Simulation summary

| Compound | Symmetry | System | Method | Remark | Result |
|---|---|---|---|---|---|
| ordered Ge$_{0.5}$Si$_{2.5}$N$_{4}$ | Pm | - | PBE | - | m$_{h}$* (harmonic average over directions) 1.108 m_e |
| Li$_{3}$NbS$_{4}$ | P-43m | - | PBE | - | ΔE$_{f}$ -1.17 eV/atom |
| KCuCoF$_{5}$ | Imma | - | r2SCAN | - | maximum local spin moment 2.890 μB |
| indium phosphate (InPO$_{4}$) | P3$_{1}$21 | +4.5% shear strain between [1-100] and [11-20] | PBEsol | - | electron band mass 0.48 m_e |
| CaH$_{2}$O$_{2}$ | - | two-dimensional crystal | LDA | - | IP 5.17 eV |
| InScSi$_{2}$O$_{7}$ | C2 | - | PBE | doubtful: it includes the strain energy of another functional's geometry | ΔE$_{f}$ -2.67 eV/atom |
| PdAu | R-3m | +1.2% uniaxial strain along [1-100] | PBE | - | average band velocity magnitude at E$_{F}$ 4.903 10⁵ m/s; energy difference ΔE with respect to the unstrained lattice 0.718 meV/atom; stress along the uniaxial loading direction (positive for tension) 1.141 GPa |
| K$_{4}$Na$_{4}$SiGe$_{3}$As$_{8}$ | C2 | -3.6% biaxial strain in the (001) plane, other dimensions held | PBE0@PBE | - | theoretical VBM–CBM gap 2.06 eV |
| Pt$_{2}$Ni$_{2}$GeSi$_{3}$ | Pm | +2% biaxial strain in the (010) plane | PET-OMat-S (machine-learned potential) | - | energy difference ΔE with respect to the unstrained lattice 4.893 meV/atom; average in-plane normal stress (+ tensile, − compressive) 2.566 GPa |
| SiGe | P21/m | +2% biaxial strain in the (001) plane, other dimensions held | PBE | - | m$_{h}$* (harmonic average over directions) 0.107 m_e; energy difference ΔE with respect to the unstrained lattice 9.827 meV/atom; average in-plane normal stress (+ tensile, − compressive) 3.473 GPa |
| NiCoAl2 | P4/mmm | on the lattice of RuCoAl2 | PBEsol | - | ⟨d$_{NN}$⟩ 2.509 Å; average nearest-neighbor distance at the 8-coordinate Ni site 2.536 Å |
| Al4S3Se3 | P2/m | - | PBE+D3(BJ) | - | ΔE$_{f}$ -0.95 eV/atom |
| MnNbBi2 | P-3m1 | - | PET-OMat-S (machine-learned potential) | - | average volume per atom 23.9 Å³ per atom |
| ordered Ga$_{0.75}$In$_{0.25}$N | Amm2 | - | MACE-MPA-0 (machine-learned potential) | - | ΔE$_{f}$ -0.33 eV/atom |
| CoIrPt2CuAl5 | Pm | - | SevenNet-0 (machine-learned potential) | - | ΔE$_{f}$ -0.78 eV/atom |
| rocksalt calcium telluride | Fm-3m | at 0.5 GPa | SevenNet-0 (machine-learned potential) | without LO-TO splitting | top zone-centre optical mode 126 cm^-1 |